V2LuO6 in #2; hybrid DFT (HSE06); calculated min. direct gap: 2.61 eV
KHS4 in P-1; hybrid DFT (HSE06); calculated min. direct gap: 2.30 eV; calculated band-gap energy (incl. SOC): 2.22 eV
PbSb4S7 in P21/m; r2SCAN+rVV10; calculated min. direct gap: 1.34 eV; calculated band-gap energy (incl. SOC): 1.10 eV
Pd2Ag5F12 in #2; DFT (r2SCAN); calculated min. direct gap: 0.62 eV
C21H44LiN3Si2 in #1; hybrid DFT (HSE06); calculated min. direct gap: 4.78 eV; calculated band-gap energy (incl. SOC): 4.76 eV
MoInO4 in #65; hybrid DFT (HSE06); calculated min. direct gap: 2.10 eV
Pu2HoBa3O9 in #164; hybrid DFT (HSE06) (remark: 4f levels left out); calculated min. direct gap: 1.61 eV
Li2BeGeO4 in I-4; hybrid DFT (HSE06); calculated min. direct gap: 6.53 eV; calculated band-gap energy (incl. SOC): 6.53 eV
NaMgGaS3O12 in #161; DFT (r2SCAN); calculated min. direct gap: 4.59 eV
BiBaLiS3 in #11; hybrid DFT (HSE06); calculated min. direct gap: 2.53 eV; calculated band-gap energy (incl. SOC): 1.87 eV; calculated lowest direct energy gap with spin–orbit effects: 1.90 eV
Rb2SF6 in Fm-3m; DFT (r2SCAN); calculated min. direct gap: 4.21 eV
Cs2CoTeO6 in C2/m; hybrid DFT (HSE06); calculated min. direct gap: 3.12 eV; calculated band-gap energy (incl. SOC): 2.88 eV
C18H16FN in #2; r2SCAN+rVV10; calculated min. direct gap: 3.26 eV
HoDyCBr2 in #156; r2SCAN+rVV10 (remark: 4f levels left out); calculated min. direct gap: 1.10 eV
gallium(III) fluoride in #63; hybrid DFT (HSE06); calculated min. direct gap: 7.73 eV; calculated band-gap energy (incl. SOC): 7.73 eV [experiment: GaF3 (R-3c): band gap = 9.8 eV]
BaMgWF7 in P21/c; hybrid DFT (HSE06); calculated min. direct gap: 3.96 eV
MnMgO2 in #227; hybrid DFT (HSE06); calculated min. direct gap: 3.58 eV
C10H22MgO2 in C2/c; hybrid DFT (HSE06); calculated min. direct gap: 4.57 eV; calculated band-gap energy (incl. SOC): 4.57 eV
CdMnH2Cl8 in C2/m; hybrid DFT (HSE06); calculated min. direct gap: 1.98 eV
TbYO4H2 in #6; hybrid DFT (HSE06) (remark: 4f levels left out); calculated min. direct gap: 5.76 eV
LiCl·2H2O in #14; hybrid DFT (HSE06); calculated min. direct gap: 6.80 eV; calculated band-gap energy (incl. SOC): 6.78 eV
ordered CaSe0.75S0.25 in #123; hybrid DFT (HSE06); calculated min. direct gap: 3.02 eV; calculated band-gap energy (incl. SOC): 2.88 eV; calculated lowest direct energy gap with spin–orbit effects: 2.88 eV
TiBaP2S8 in #147; hybrid DFT (HSE06); calculated min. direct gap: 1.69 eV; calculated band-gap energy (incl. SOC): 1.56 eV
C7H8O3S in #19; hybrid DFT (HSE06); calculated min. direct gap: 4.52 eV; calculated band-gap energy (incl. SOC): 4.52 eV